gaseous ZnEt2(py), name: diethyl(pyridine)zinc / G0W0@ωB97X-D3(BJ)//ωB97X-D3(BJ) (remark: not checked against measurements) / binding energy of occupied level 26 counted down from the HOMO, degenerate levels counted once: 23.0 eV / binding energy of occupied level 27 counted down from the HOMO, degenerate levels counted once: 24.8 eV / binding energy of occupied level 28 counted down from the HOMO, degenerate levels counted once: 25.8 eV / binding energy of occupied level 29 counted down from the HOMO, degenerate levels counted once: 29.7 eV